Calculated properties

| formula | symmetry | case | functional | remark | cell spin magnetic moment [Bohr magnetons] | max. atomic spin moment ms [Bohr magnetons] |
|---|---|---|---|---|---|---|
| ordered Mg0.5Hg0.5Se0.75Te0.25 | P3m1, #156 | Bi substitutional on Te, sublattice concentration 1/4 | LDA | doubtful: the moment doesn't fit the electron count, so bands are partly filled on this k-mesh | 0.660 | 0.337 |
| In5AlAs6 | P3m1, #156 | Pb substitutional on In (site 1 of 5), sublattice concentration 1/15 | r2SCAN0 | doubtful | 0.500 | 0.048 |
| Cs3BiSbBr9 | P3m1, #156 | neutral interstitial Cs, calculated in a cell of 28 atoms | PBE | doubtful: the moment doesn't fit the electron count, so bands are partly filled on this k-mesh | 0.776 | 0.082 |
| Ge | - | neutral interstitial Ge, calculated in a cell of 32 atoms | PBEsol | doubtful | 0.415 | 0.090 |